When hafnium iron carbide (Hf₄FeC₃) (P6₃/mmc, No. 194) is calculated with DFT (r2SCAN), the net magnetic moment μ is 0.00 Bohr magnetons per atom. When the (11-21) surface of WC-type VN (P-6m2) is calculated with DFT (r2SCAN), the E_surf is 3.63 J/m2. When the (114) surface plane of barium iron germanide (BaFe₂Ge₂) (I4/mmm, No. 139) is calculated with DFT (r2SCAN), the E_surf is 1.13 J/m2. We ran r²SCAN+rVV10 on Al₃CO₂ (R-3m, No. 166) and found that its D_calc is 3.13 g/cm³, its formation energy ΔEcp relative to the most competing phases is 298 meV atom⁻¹ and its energy of cohesion is 5.77 eV atom⁻¹. We ran r²SCAN+rVV10 on scandium antimonide (ScSb) (P6₃/mmc, No. 194) and found that its D_calc is 5.39 g/cm³, its energy of cohesion is 4.63 eV atom⁻¹ and its DOS at EF is 0.173 per eV per atom. In the lab, ScSb (Fm-3m) shows a cohesive energy of 774 kJ/mol, or 4.01 eV per atom (heats of formation). We ran r²SCAN+rVV10 on aluminum niobium vanadium telluride (Al₂Nb₈V₅Te₂₄) (R-3m, No. 166) and found that its D_calc is 6.59 g/cm³, its energy of cohesion is 4.28 eV atom⁻¹ and its DOS at EF is 0.40 per eV per atom. When lithium gallium hydride (LiGaH₄) (Pnma, No. 62) is calculated with DFT (r2SCAN), the enthalpy of formation is -0.13 eV atom⁻¹. We ran r²SCAN+U on radium manganese iron oxide (RaMnFe₄O₈) (P31c, No. 159) and found that its net magnetic moment μ is 0.00 Bohr magnetons per atom. We ran r²SCAN+U on iron vanadium oxide (Fe₃V₂O₈) (Cmc2₁, No. 36) and found that its D_calc is 4.68 g/cm³. We ran r²SCAN+U on nickel platinum fluoride (Ni₂PtF₆) (P4₂/mnm, No. 136) and found that its net magnetic moment μ is 0.00 Bohr magnetons per atom. When Cr₂Si₄O₁₁ (C2/m, No. 12) is calculated with r²SCAN+U+rVV10, the net magnetic moment μ is 0.00 Bohr magnetons per atom. We ran hybrid DFT (HSE06) on Ag₆O(SeO₄)₂ (Fm-3m, No. 225) (without spin polarization) and found that its cell volume per atom is 15.3 A^3/atom.